Simulation summary

| formula | case | method | remark | energy of the transition state relative to the neutral dangling bond alone, H2 in the gas and a hole at the valence edge of Si0.75Ge0.25 [eV] | energy of the final state relative to the neutral dangling bond alone, H2 in the gas and a hole at the valence edge of Si0.75Ge0.25 [eV] |
|---|---|---|---|---|---|
| Si dangling bond back-bonded to one Ge, one O and one Si near the interface of HfO2/SiO2 on Si0.75Ge0.25(001) pseudomorphically strained to Si | 0.6 Å into the Si0.75Ge0.25 from interface 1, the upper (001) face of Si0.75Ge0.25 against SiO2, total charge +1, reaction: Si-H + H on an anion → bare Si + H2 | hybrid DFT (HSE06) | one path at one site in one model; this method missed its lab check | 0.06 | -0.18 |
| SiO2 on Si0.75Ge0.25(001) pseudomorphic to Si | Si dangling bond (backed by two Si and one Ge, a model of the Pb1 centre) near the interface, 1.0 Å into the Si0.75Ge0.25 from interface 1, total charge +1, reaction: Si-H + H on an anion → bare Si + H2 | hybrid DFT (HSE06) | one path at one site in one model; the H2 is bound to the site; this method missed its lab check | 0.42 | 0.30 |